When the (11-20) facet of Al4 Pd1 Si1 in R-3m (8.5 Å film) is calculated with vdW-DF-cx, the calculated bandgap energy is 0.00 eV.
We ran HSE06 on the (110) facet of Al1 Co1 Cu1 Ir1 in F-43m (4.1 Å film) and found that its calculated bandgap energy is 0.00 eV.
We ran HSE06 on O4 Sr2 Tc1 in I4/mmm and found that its calculated bandgap energy is 0.00 eV.
We ran LDA on the (110) facet of Mn1 Ti2 Zr1 in P4/mmm (4.2 Å film) and found that its calculated bandgap energy is 0.00 eV.
We ran HSE06 on Mg3Pd2In in P4/mmm and found that its calculated bandgap energy is 0.00 eV.
We ran MS-PBEl on the (110) surface of V2CoPd in P4/mmm (7.4 Å film) and found that its calculated bandgap energy is 0.00 eV.
We ran r²SCAN+SOC on the (001) facet of C3 Hf2 Nb2 in C2/m (10.7 Å film) and found that its calculated bandgap energy is 0.00 eV.
We ran PBEsol on the (010) facet of Be1 Te2 Zn1 in Pna2_1 (4.1 Å film) and found that its calculated bandgap energy is 2.64 eV.